compound	space group	theory	remark	result
HgZnGe2P3As	P1, no. 1	r2SCAN	-	Hill shear modulus 44.47 GPa; Young's modulus E in the Hill approximation 111.7 GPa; maximum zone-centre vibrational frequency of the computational cell 384.2 1/cm; ΔE_mix vs. C2 Hg2Ge2P3As and C2 Zn2Ge2P3As 9.061 meV per atom; VRH Poisson's ratio 0.256; longitudinal wave speed cL in a polycrystal 4.961 km s⁻¹
PdSrAs	Cmcm, no. 63	SevenNet-0 (machine-learned potential)	-	Hill shear modulus 20.98 GPa; Young's modulus E in the Hill approximation 56.48 GPa; elastic stiffness c11 108.9 GPa; elastic stiffness c12 67.73 GPa; elastic stiffness c13 37.00 GPa; elastic stiffness c33 74.01 GPa
AuCuRu4Sc6	I4/mmm, no. 139	SevenNet-0 (machine-learned potential)	-	Hill shear modulus 29.78 GPa; Young's modulus E in the Hill approximation 83.15 GPa; maximum zone-centre vibrational frequency of the computational cell 239.6 1/cm; ΔE_mix vs. P4/mmm Sc3Ru2Au and P4/mmm Sc3Ru2Cu 1.402 meV per atom; VRH Poisson's ratio 0.396; longitudinal wave speed cL in a polycrystal 4.823 km s⁻¹
PbGa2Br6	R3, no. 146	rev-vdW-DF2	-	Hill shear modulus 5.32 GPa; Young's modulus E in the Hill approximation 13.61 GPa; elastic stiffness c11 21.36 GPa; elastic stiffness c12 7.09 GPa; elastic stiffness c13 4.19 GPa; elastic stiffness c33 19.25 GPa
ZnAgSr2	P4/mmm, no. 123	SevenNet-l3i5 (machine-learned potential)	-	Hill shear modulus 14.15 GPa; Young's modulus E in the Hill approximation 35.25 GPa; elastic stiffness c11 42.99 GPa; elastic stiffness c12 12.97 GPa; elastic stiffness c13 13.30 GPa; elastic stiffness c33 42.93 GPa
Rh2WMg	P4/mmm, no. 123	PET-OMat-S (machine-learned potential)	-	Hill shear modulus 89.34 GPa; Young's modulus E in the Hill approximation 227.2 GPa; elastic stiffness c11 312.6 GPa; elastic stiffness c12 91.80 GPa; elastic stiffness c13 119.4 GPa; elastic stiffness c33 216.9 GPa
AlSc2LaO6	R3, no. 146	SevenNet-l3i5+D3(BJ) (machine-learned potential)	-	Hill shear modulus 79.07 GPa; Young's modulus E in the Hill approximation 204.7 GPa; elastic stiffness c11 310.1 GPa; elastic stiffness c12 131.8 GPa; elastic stiffness c13 97.97 GPa; elastic stiffness c33 238.8 GPa
AlAg2Cu2Ti	Amm2, no. 38	PET-MAD-S 1.6 (machine-learned potential)	-	Hill shear modulus 39.43 GPa; Young's modulus E in the Hill approximation 106.8 GPa; maximum zone-centre vibrational frequency of the computational cell 285.0 1/cm; ΔE_mix vs. Cmmm TiCu4Al and Cmmm TiAg4Al 32.34 meV per atom; VRH Poisson's ratio 0.355; longitudinal wave speed cL in a polycrystal 4.709 km s⁻¹
Ru3NiSr2Ge4	C222, no. 21	MACE-MPA-0 (machine-learned potential)	-	Hill shear modulus 44.99 GPa; Young's modulus E in the Hill approximation 113.1 GPa; maximum zone-centre vibrational frequency of the computational cell 242.6 1/cm; VRH Poisson's ratio 0.257; longitudinal wave speed cL in a polycrystal 4.439 km s⁻¹; transverse sound velocity vt of the polycrystalline aggregate 2.538 km s⁻¹
ZnHg2S3	P1	rVV10	-	Hill shear modulus 15.44 GPa; Young's modulus E in the Hill approximation 39.83 GPa; maximum zone-centre vibrational frequency of the computational cell 344.9 1/cm; VRH Poisson's ratio 0.290; harmonic average of the effective mass of holes over crystal directions 1.243 m_0
Cr6Ti7	R-3m, no. 166	PET-OMat-S (machine-learned potential)	-	Hill shear modulus 33.08 GPa; Young's modulus E in the Hill approximation 92.32 GPa; elastic stiffness c11 208.8 GPa; elastic stiffness c12 143.4 GPa; elastic stiffness c13 107.7 GPa; elastic stiffness c33 196.8 GPa
PdSiGe2P2	P1, no. 1	PET-MAD-S 1.6 (machine-learned potential)	-	Hill shear modulus 54.86 GPa; Young's modulus E in the Hill approximation 138.1 GPa; maximum zone-centre vibrational frequency of the computational cell 433.0 1/cm; ΔE_mix vs. P1 PdSi3P2 and P1 PdGe3P2 13.53 meV per atom; VRH Poisson's ratio 0.258; longitudinal wave speed cL in a polycrystal 5.692 km s⁻¹
Ti6V2FePt3N3	C2/m	MACE-MPA-0 (machine-learned potential)	-	Hill shear modulus 81.20 GPa; Young's modulus E in the Hill approximation 214.4 GPa; maximum zone-centre vibrational frequency of the computational cell 625.7 1/cm; ΔE_mix vs. P4/mmm Ti2VPtN and P4/mmm Ti2FePtN 7.016 meV per atom; VRH Poisson's ratio 0.320; longitudinal wave speed cL in a polycrystal 5.777 km s⁻¹
In3Au3Sb	R-3, no. 148	MACE-MPA-0 (machine-learned potential)	-	Hill shear modulus 6.55 GPa; Young's modulus E in the Hill approximation 18.81 GPa; elastic stiffness c11 65.04 GPa; elastic stiffness c12 53.19 GPa; elastic stiffness c13 41.59 GPa; elastic stiffness c33 51.52 GPa
In4Sc3YN8	R3m, no. 160	PBEsol	-	Hill shear modulus 118.6 GPa; Young's modulus E in the Hill approximation 294.4 GPa; elastic stiffness c11 362.9 GPa; elastic stiffness c12 109.4 GPa
RuMoTi2Sr4O12	I4/mmm, no. 139	HSE12s	-	Hill shear modulus 108.4 GPa; Young's modulus E in the Hill approximation 273.3 GPa; maximum zone-centre vibrational frequency of the computational cell 849.9 1/cm; VRH Poisson's ratio 0.261; longitudinal wave speed cL in a polycrystal 7.580 km s⁻¹; transverse sound velocity vt of the polycrystalline aggregate 4.311 km s⁻¹
CuGeO3	C2/m	rVV10	not the ground state	Hill shear modulus 37.11 GPa; Young's modulus E in the Hill approximation 93.67 GPa; largest local magnetic moment (spin contribution) 0.618 μB; VRH Poisson's ratio 0.262
LaYCu2S2Te2	Pc	HSE06	-	Hill shear modulus 30.51 GPa; Young's modulus E in the Hill approximation 79.09 GPa; ΔE_mix vs. P21/c YCuSTe and P21/c LaCuSTe 7.336 meV per atom; VRH Poisson's ratio 0.296; longitudinal wave speed cL in a polycrystal 4.131 km s⁻¹; transverse sound velocity vt of the polycrystalline aggregate 2.224 km s⁻¹
Zr2ScP	Cmcm, no. 63	PET-MAD-S 1.6 (machine-learned potential)	-	Hill shear modulus 53.83 GPa; Young's modulus E in the Hill approximation 133.8 GPa; VRH Poisson's ratio 0.243; longitudinal wave speed cL in a polycrystal 5.447 km s⁻¹; transverse sound velocity vt of the polycrystalline aggregate 3.173 km s⁻¹; Debye temperature (elastic) 385.7 K
Zn4AgAuCu	P2/m, no. 10	PET-OMat-S (machine-learned potential)	-	Hill shear modulus 23.73 GPa; Young's modulus E in the Hill approximation 65.10 GPa; maximum zone-centre vibrational frequency of the computational cell 210.1 1/cm; VRH Poisson's ratio 0.372; longitudinal wave speed cL in a polycrystal 3.545 km s⁻¹; transverse sound velocity vt of the polycrystalline aggregate 1.602 km s⁻¹
Cd2Zn2Ca4AsP3	Pm, no. 6	MACE-MPA-0 (machine-learned potential)	-	Hill shear modulus 22.91 GPa; Young's modulus E in the Hill approximation 59.36 GPa; maximum zone-centre vibrational frequency of the computational cell 241.3 1/cm; ΔE_mix vs. P2/m Ca2ZnCdP2 and P2/m Ca2ZnCdAs2 -0.416 meV per atom; VRH Poisson's ratio 0.296; longitudinal wave speed cL in a polycrystal 4.443 km s⁻¹
Al4Au3Pd	Cc, no. 9	PET-OMat-S (machine-learned potential)	-	Hill shear modulus 39.80 GPa; Young's modulus E in the Hill approximation 106.4 GPa; maximum zone-centre vibrational frequency of the computational cell 333.9 1/cm; VRH Poisson's ratio 0.337; longitudinal wave speed cL in a polycrystal 4.066 km s⁻¹; transverse sound velocity vt of the polycrystalline aggregate 2.015 km s⁻¹
CuAsO2	P-1, no. 2	rVV10	-	Hill shear modulus 18.02 GPa; Young's modulus E in the Hill approximation 46.68 GPa; VRH Poisson's ratio 0.295
CoRh	P3m1, no. 156	PET-OMat-S (machine-learned potential)	-	Hill shear modulus 100.5 GPa; Young's modulus E in the Hill approximation 256.1 GPa; elastic stiffness c11 349.2 GPa; elastic stiffness c12 117.5 GPa; elastic stiffness c13 102.3 GPa; elastic stiffness c33 352.9 GPa
HfPdCu	I4mm	PET-OMat-S (machine-learned potential)	-	Hill shear modulus 57.56 GPa; Young's modulus E in the Hill approximation 152.8 GPa; elastic stiffness c11 186.2 GPa; elastic stiffness c12 137.7 GPa; elastic stiffness c13 102.9 GPa; elastic stiffness c33 277.0 GPa
CrK3H6	Fm-3m, no. 225	MACE-MPA-0 (machine-learned potential)	-	Hill shear modulus 18.86 GPa; Young's modulus E in the Hill approximation 46.89 GPa; elastic stiffness c11 63.21 GPa; elastic stiffness c12 13.98 GPa; elastic stiffness c44 15.77 GPa; VRH Poisson's ratio 0.243
Pb2Si3Ge5	Imm2	PET-OMAD-S (machine-learned potential)	-	Hill shear modulus 29.69 GPa; Young's modulus E in the Hill approximation 76.14 GPa; maximum zone-centre vibrational frequency of the computational cell 377.0 1/cm; ΔE_mix vs. Imm2 PbSi4 and Imm2 PbGe4 -8.238 meV per atom; VRH Poisson's ratio 0.282; longitudinal wave speed cL in a polycrystal 4.118 km s⁻¹
GaZr3O	Cmcm, no. 63	SevenNet-0 (machine-learned potential)	-	Hill shear modulus 41.44 GPa; Young's modulus E in the Hill approximation 113.5 GPa; VRH Poisson's ratio 0.370; longitudinal wave speed cL in a polycrystal 5.358 km s⁻¹; transverse sound velocity vt of the polycrystalline aggregate 2.437 km s⁻¹; Debye temperature (elastic) 317.4 K
Cu4YP2	P42/mnm, no. 136	PET-OMat-S (machine-learned potential)	-	Hill shear modulus 59.15 GPa; Young's modulus E in the Hill approximation 152.9 GPa; elastic stiffness c11 192.6 GPa; elastic stiffness c12 97.10 GPa; elastic stiffness c13 76.80 GPa; elastic stiffness c33 216.4 GPa
Hf3GaN2	P63/mmc	MACE-MPA-0 (machine-learned potential)	-	Hill shear modulus 94.95 GPa; Young's modulus E in the Hill approximation 240.8 GPa; elastic stiffness c11 300.1 GPa; elastic stiffness c12 107.6 GPa; elastic stiffness c13 123.8 GPa; elastic stiffness c33 251.1 GPa
InLa2Ge2	P4/mbm, no. 127	MACE-MPA-0 (machine-learned potential)	-	Hill shear modulus 31.80 GPa; Young's modulus E in the Hill approximation 81.31 GPa; elastic stiffness c11 77.94 GPa; elastic stiffness c12 42.62 GPa; elastic stiffness c13 51.04 GPa; elastic stiffness c33 122.8 GPa
Cr4Nb3TaB8	Cm, no. 8	MACE-MPA-0 (machine-learned potential)	-	Hill shear modulus 168.7 GPa; Young's modulus E in the Hill approximation 421.7 GPa; maximum zone-centre vibrational frequency of the computational cell 738.5 1/cm; ΔE_mix vs. Amm2 NbCrB2 and Amm2 TaCrB2 -1.079 meV per atom; VRH Poisson's ratio 0.250; longitudinal wave speed cL in a polycrystal 8.056 km s⁻¹